Calculated properties

1. zincblende SiGe, vacancy–carbon defect pair (V_Si–C_Si), an ordered alloy, net spin 0 μB at charge 0 and 1 μB at charge -1: DD-r²SCAN (remark: the same atoms are lower as another defect; the spin is unsure) mass-weighted displacement ΔQ between charge states 0 and -1 4.37 amu^½ Å, ΔR_max between charge states 0 and -1 0.20 Å
2. elemental silicon-I, interstitial nitrogen atom, net spin 0 μB at charge +1 and 1 μB at charge 0: DD-r²SCAN mass-weighted displacement ΔQ between charge states +1 and 0 1.84 amu^½ Å, ΔR_max between charge states +1 and 0 0.32 Å
3. alpha-quartz silicon dioxide [#154], copper substituting for silicon, net spin 3 μB at charge 0 and 2 μB at charge -1: DFT (r2SCAN) mass-weighted displacement ΔQ between charge states 0 and -1 2.88 amu^½ Å, ΔR_max between charge states 0 and -1 0.21 Å
4. β-gallia [#12], chromium substituting for gallium, on the Ga site with 6 O neighbours at a mean 2.00 Å, net spin 2 μB at charge +1 and 3 μB at charge 0: hybrid DFT (HSE06) mass-weighted displacement ΔQ between charge states +1 and 0 1.32 amu^½ Å, ΔR_max between charge states +1 and 0 0.09 Å
5. wurtzite GaN [P63mc], Co on Ga's site, net spin 4 μB at charge 0 and 3 μB at charge -1: DD-r²SCAN mass-weighted displacement ΔQ between charge states 0 and -1 0.89 amu^½ Å, ΔR_max between charge states 0 and -1 0.08 Å
6. InGaZnO4 [P2/m], Si on Ga's site next to a vacancy of O, with its cations ordered, on the O site with 2 Ga + 2 Zn neighbours at a mean 1.99 Å, net spin 1 μB at charge +2 and 0 μB at charge +1, in a metastable form at charge +2: DFT (r2SCAN) (remark: one charge is never the lowest (negative U); the pair isn't bound at some charges) mass-weighted displacement ΔQ between charge states +2 and +1 5.04 amu^½ Å, ΔR_max between charge states +2 and +1 0.31 Å
7. beta-trisilicon tetranitride, palladium substituting for silicon, net spin 2 μB at charge -2 and 1 μB at charge -3: hybrid DFT (HSE06) mass-weighted displacement ΔQ between charge states -2 and -3 5.87 amu^½ Å, ΔR_max between charge states -2 and -3 0.66 Å
8. sapphire (aluminium oxide), interstitial carbon atom, net spin 1 μB at charge -1 and 0 μB at charge -2: hybrid DFT (HSE06) mass-weighted displacement ΔQ between charge states -1 and -2 2.74 amu^½ Å, ΔR_max between charge states -1 and -2 0.35 Å
9. baddeleyite (zirconium oxide), tellurium substituting for oxygen, on the O site with 3 Zr neighbours at a mean 2.09 Å, net spin 1 μB at charge +3 and 0 μB at charge +2, in a metastable form at charge +3: HISS (remark: it has rearranged away from the named sites; one charge is never the lowest (negative U)) mass-weighted displacement ΔQ between charge states +3 and +2 2.35 amu^½ Å, ΔR_max between charge states +3 and +2 0.24 Å
10. oxygen vacancy near the GeO2/Ge(001) interface, 4.9 Å into the amorphous GeO2 from interface 2, at a site bonded to 2 Ge: hybrid DFT (HSE06) (remark: one site in one model; one charge is only metastable; not converged with the cell's size; this method missed its lab check; includes rebonding) mass-weighted displacement ΔQ between charge states +2 and +1 11.7 amu^½ Å
11. 4H-carborundum, interstitial titanium atom, net spin 0 μB at charge +4 and 1 μB at charge +3: HISS (remark: an unsure charge correction) mass-weighted displacement ΔQ between charge states +4 and +3 1.22 amu^½ Å, ΔR_max between charge states +4 and +3 0.13 Å
12. monoclinic HfO2 [P21/c], interstitial Mo, net spin 1 μB at charge -3 and 0 μB at charge -4: DFT (r2SCAN) (remark: one charge is never the lowest (negative U); one charge would lose its carrier to a band) mass-weighted displacement ΔQ between charge states -3 and -4 5.65 amu^½ Å, ΔR_max between charge states -3 and -4 0.40 Å